Task: estimate the r²SCAN+rVV10 result for B₂NP (P6̄m2).
Answer: average electron effective mass 0.24 m0

Q: What does DFT (PBE) give for TaWMo₂N₄ (tantalum tungsten molybdenum nitride) (Pmm2)?
A: The electronic density of states near the Fermi level (within about 0.2 eV) is 0.475 states/eV per atom.

Task: estimate the DFT (PBEsol) result for intermetallic Ni₃Cu₅ (Cm) ((001) biaxial strain, ε = +2.25%).
Answer: longest center-to-vertex distance in the Cu coordination polyhedron 2.576 Å and ε⊥ (normal to the (001) plane) -2.592 %

Q: What does DFT (PBEsol) give for La₂RuAlO₆ (lanthanum ruthenium aluminum oxide) (P4/mmm) (at a pressure of 4 GPa)?
A: The dilatation ΔV/V is -1.797 %.